DFT results

Within HSE06, ZnCdTi4O10 (Amm2) is found to have an E_f of -2.68 eV per atom.